Computed values

## monoclinic HfO2 in P21/c, F on O's site next to interstitial H, in its lowest form at each charge
DD-r2SCAN results
remark: not checked against measurements
minimum principal component of the elastic dipole tensor, charge state -2, Fermi level at the valence band maximum (positive for expansion): 2.4 eV
second-largest principal value of the elastic dipole tensor P_ij at q = -2 with the Fermi level at the valence band edge (positive sign for expansion): 6.7 eV
elastic dipole tensor, max. principal value (q = -2, E_F at VBM, > 0 for expansion): 17.5 eV

## diamond cubic Si in Fd-3m, substitutional copper, lowest formation energy configuration for each q
DD-r2SCAN results
minimum principal component of the elastic dipole tensor, charge state -2, Fermi level at the valence band maximum (positive for expansion): -6.8 eV
second-largest principal value of the elastic dipole tensor P_ij at q = -2 with the Fermi level at the valence band edge (positive sign for expansion): -0.2 eV
elastic dipole tensor, max. principal value (q = -2, E_F at VBM, > 0 for expansion): -0.2 eV

## C54-TiSi2, iridium substituting for titanium
RPBE results
remark: not checked against measurements
algebraically smallest eigenvalue of P_ij, the elastic dipole tensor (positive if the crystal expands): -5.5 eV
intermediate principal elastic dipole component (sign convention: positive = expansive): -4.9 eV
P_1 (elastic dipole principal values ordered P_1 ≥ P_2 ≥ P_3, positive for dilatation of the crystal): -2.0 eV

## 3C-SiC in F-43m, N on C's site next to a vacancy of C, in the lowest form on its migration path
DFT (PBEsol) results
remark: a rival form or path lies close; not checked against measurements
minimum principal component of the elastic dipole tensor, charge state +1, Fermi level at the valence band maximum (positive for expansion): -14.8 eV
second-largest principal value of the elastic dipole tensor P_ij at q = +1 with the Fermi level at the valence band edge (positive sign for expansion): -12.6 eV
elastic dipole tensor, max. principal value (q = +1, E_F at VBM, > 0 for expansion): 6.4 eV

## monoclinic ZrO2, defect pair of fluorine substituting for oxygen and an oxygen vacancy, at the global minimum of its migration energy profile
HSE06 hybrid DFT results
remark: the pair may not be bound; a rival form or path lies close; not checked against measurements
minimum principal component of the elastic dipole tensor, charge state +3, Fermi level at the valence band maximum (positive for expansion): -7.5 eV
second-largest principal value of the elastic dipole tensor P_ij at q = +3 with the Fermi level at the valence band edge (positive sign for expansion): 5.5 eV
elastic dipole tensor, max. principal value (q = +3, E_F at VBM, > 0 for expansion): 8.4 eV

## alpha-Al2O3 in R-3c, interstitial platinum, lowest formation energy configuration for each q
HSE06 hybrid DFT results
remark: the supercell may bias an open shell's anisotropy; not checked against measurements
minimum principal component of the elastic dipole tensor, charge state +1, Fermi level at the valence band maximum (positive for expansion): 24.1 eV
second-largest principal value of the elastic dipole tensor P_ij at q = +1 with the Fermi level at the valence band edge (positive sign for expansion): 31.1 eV
elastic dipole tensor, max. principal value (q = +1, E_F at VBM, > 0 for expansion): 46.3 eV

## HfZrO4 in Pc, defect pair of fluorine substituting for oxygen and an oxygen vacancy, chemically ordered alloy, most stable configuration at every charge state
HSE06 hybrid DFT results
remark: the supercell may bias an open shell's anisotropy; not checked against measurements
lowest principal value of the force dipole tensor at defect charge q = 0 (positive when it dilates the crystal): -3.9 eV
intermediate principal elastic dipole component, charge 0 (sign convention: positive = expansive): 0.3 eV
largest principal value of the elastic dipole tensor in charge state 0 (positive for lattice expansion): 4.1 eV

## wurtzite GaN in P63mc, interstitial tungsten, lowest formation energy configuration for each q
HSE06 hybrid DFT results
remark: not checked against measurements
minimum principal component of the elastic dipole tensor, charge state +3, Fermi level at the valence band maximum (positive for expansion): 17.8 eV
second-largest principal value of the elastic dipole tensor P_ij at q = +3 with the Fermi level at the valence band edge (positive sign for expansion): 30.7 eV
elastic dipole tensor, max. principal value (q = +3, E_F at VBM, > 0 for expansion): 30.8 eV

## low quartz (SiO2), defect pair of boron substituting for silicon and carbon substituting for silicon, lowest formation energy configuration for each q
DD-r2SCAN results
remark: the supercell may bias an open shell's anisotropy; not checked against measurements
lowest principal value of the force dipole tensor at defect charge q = 0 (positive when it dilates the crystal): -7.9 eV
intermediate principal elastic dipole component, charge 0 (sign convention: positive = expansive): 0.3 eV
largest principal value of the elastic dipole tensor in charge state 0 (positive for lattice expansion): 1.8 eV

## β-Si3N4 in P63/m, defect pair of interstitial oxygen and interstitial oxygen, lowest formation energy configuration for each q
HSE06 hybrid DFT results
remark: not checked against measurements
minimum principal component of the elastic dipole tensor, charge state -2, Fermi level at the valence band maximum (positive for expansion): 6.7 eV
second-largest principal value of the elastic dipole tensor P_ij at q = -2 with the Fermi level at the valence band edge (positive sign for expansion): 15.1 eV
elastic dipole tensor, max. principal value (q = -2, E_F at VBM, > 0 for expansion): 33.8 eV

## β-Ga2O3 in C2/m, Na on Ga's site, in its lowest form at each charge
HSE06 hybrid DFT results
remark: not checked against measurements
lowest principal value of the force dipole tensor at defect charge q = 0 (positive when it dilates the crystal): 3.6 eV
intermediate principal elastic dipole component, charge 0 (sign convention: positive = expansive): 12.9 eV
largest principal value of the elastic dipole tensor in charge state 0 (positive for lattice expansion): 15.9 eV

## InGaZnO4 in P2/m, defect pair of a zinc antisite on the gallium site and a zinc antisite on the gallium site, ordered cation sublattice, most stable configuration taken separately for each charge state
DD-r2SCAN results
remark: the supercell may bias an open shell's anisotropy; not checked against measurements
minimum principal component of the elastic dipole tensor, charge state +1, Fermi level at the valence band maximum (positive for expansion): 10.7 eV
second-largest principal value of the elastic dipole tensor P_ij at q = +1 with the Fermi level at the valence band edge (positive sign for expansion): 12.9 eV
elastic dipole tensor, max. principal value (q = +1, E_F at VBM, > 0 for expansion): 15.1 eV

## diamond (C), defect pair of substitutional arsenic and a single vacancy, lowest formation energy configuration for each q
DD-r2SCAN results
minimum principal component of the elastic dipole tensor, charge state -1, Fermi level at the valence band maximum (positive for expansion): -20.7 eV
second-largest principal value of the elastic dipole tensor P_ij at q = -1 with the Fermi level at the valence band edge (positive sign for expansion): 32.1 eV
elastic dipole tensor, max. principal value (q = -1, E_F at VBM, > 0 for expansion): 32.1 eV

## alpha-Ti in P63/mmc, substitutional aluminum
RPBE results
remark: the same calculation in PBEsol missed its lab check
algebraically smallest eigenvalue of P_ij, the elastic dipole tensor (positive if the crystal expands): -1.9 eV
intermediate principal elastic dipole component (sign convention: positive = expansive): -1.9 eV
P_1 (elastic dipole principal values ordered P_1 ≥ P_2 ≥ P_3, positive for dilatation of the crystal): -1.0 eV